DFT results

| Formula | System | Functional | Remark | Film energy relative to the polar orthorhombic phase (Pca2_1) film [meV per formula unit] |
|---|---|---|---|---|
| antipolar orthorhombic (Pbca) HfO2 doped with 12.5 cat.% Ce | on a (111) polar-phase template at +2% epitaxial strain, in its own energetically favored orientation, one Hf28Ce4O64 quasirandom configuration | r²SCAN+rVV10 | not checked against measurements | 1.4 |
| polar Pca2₁ Hf0.5Zr0.5O2 containing Ba on 3.12% of cation sites together with compensating O-site vacancies on 1.56% of O sites | on a (111) polar-phase template at 0% epitaxial strain, in its own energetically favored orientation, one Zr16Hf15BaO63 quasirandom configuration | DFT (PBEsol) | not checked against measurements | 0.0 |
| N-doped m-HfO2 (P21/c), 3.12% of anion sites substituted, with 1.56% compensating O vacancies | Hf32O61N2 cell, energetically most favorable orientation of this phase when held to the polar phase's (001) plane at -2% equibiaxial strain | DFT-LDA | not checked against measurements | -43.1 |
| polar Pca2₁ ZrO2 containing Sr on 6.25% of cation sites together with compensating O-site vacancies on 3.12% of O sites | on a (001) polar-phase template at 0% epitaxial strain, in its own energetically favored orientation, one Zr30Sr2O62 quasirandom configuration | r²SCAN+rVV10 | not checked against measurements | 0.0 |
| antipolar orthorhombic (Pbca) HfO2 with La on 6.25% of the cation sites and compensating vacancies on 1.56% of the O sites | clamped to the polar phase's (001) plane at +1% biaxial strain, in its own lowest orientation, one quasi-random Hf30La2O63 cell | DFT (r2SCAN) | not checked against measurements | -9.4 |
| polar orthorhombic (Pca21) HfO2 with Y on 6.25% of the cation sites and compensating vacancies on 1.56% of the O sites | clamped to the polar phase's (111) plane at -3% biaxial strain, in its own lowest orientation, one quasi-random Hf30Y2O63 cell | HSE06 on r²SCAN+rVV10 geometries | not checked against measurements | -5.6 |
| N-doped tetragonal (P42/nmc) Hf0.5Zr0.5O2 with N on 3.12% of anion sites and charge-compensating O vacancies on 1.56% of O sites | on a (111) polar-phase template at -2% epitaxial strain, in its own energetically favored orientation, one Hf16Zr16O61N2 quasirandom configuration | DFT (r2SCAN) | the same calculation in r2SCAN+rVV10 missed its lab check; the tetragonal cell has distorted in this method | 3.6 |
| polar Pca2₁ ZrO2 containing Ga on 6.25% of cation sites together with compensating O-site vacancies on 1.56% of O sites | on a (111) polar-phase template at -1% epitaxial strain, in its own energetically favored orientation, one Zr30Ga2O63 quasirandom configuration | r²SCAN+rVV10 | not checked against measurements; the polar phase is strongly distorted; the best-oriented polar phase is strongly distorted | 0.0 |
| antipolar Pbca-Hf0.5Zr0.5O2 with 12.5% of the host cations replaced by gallium and 3.12% of the oxygen sites left vacant to compensate | on a (111) polar-phase template at +2% epitaxial strain, in its own energetically favored orientation, one Hf14Zr14Ga4O62 quasirandom configuration | HSE06 on r²SCAN+rVV10 geometries | not checked against measurements; the polar phase is strongly distorted | 52.9 |
| polar Pca2₁ ZrO2 containing Ga on 12.5% of cation sites together with compensating O-site vacancies on 3.12% of O sites | on a (111) polar-phase template at +2% epitaxial strain, in its own energetically favored orientation, one Zr28Ga4O62 quasirandom configuration | r²SCAN+rVV10 | not checked against measurements; the polar phase is strongly distorted; the best-oriented polar phase is strongly distorted | -1.6 |
| polar Pca2₁ Hf0.5Zr0.5O2 containing Sr on 3.12% of cation sites together with compensating O-site vacancies on 1.56% of O sites | on a (001) polar-phase template at +2% epitaxial strain, in its own energetically favored orientation, one Zr16Hf15SrO63 quasirandom configuration | HSE06 on r²SCAN+rVV10 geometries | not checked against measurements | -14.0 |
| Pca2₁ Hf0.5Zr0.5O2 with an uncompensated oxygen-vacancy concentration of 1.56% of the O sublattice | on a (111) polar-phase template at -2% epitaxial strain, in its own energetically favored orientation, one Hf16Zr16O63 quasirandom configuration | HSE06 on r²SCAN+rVV10 geometries | not checked against measurements | -0.4 |